Simulation summary

At the HSE06+D3 level, kesterite SnZnAg₂Te₄ shows a volume per atom of 30.6 A^3/atom.

According to r2SCAN meta-GGA, TcZn₃Mg₁₂Te₁₆ [I4̄3m] has a volume per atom of 32.8 A^3/atom.